bare Ru(0001) versus methylated amorphous SiO2 (a model of SiOCH), with 2.8 Si-CH3 and 1.4 OH per nm², initial uptake of bis(ethylcyclopentadienyl)ruthenium after the inhibitor butylamine (100 Pa; a layer with a one-molecule gap in each cell wherever it stays), precursor at 10 Pa; transition-state theory on rev-vdW-DF2//r2SCAN+rVV10 (no better than guessing on published processes) (remark: this method missed its lab check on sticking probabilities; first steps on ideal surfaces, not a film's selectivity; one patch of a glass that a learned potential made; the slab may have a lower form; this approach missed its lab check on selectivity; uptake on Ru(0001) may be too high; uptake on SiOCH may be too high); log10 of the uptake rate ratio of Ru(0001) to SiOCH at 250 °C 17.8; log10 of the uptake rate ratio of Ru(0001) to SiOCH at 350 °C 15.0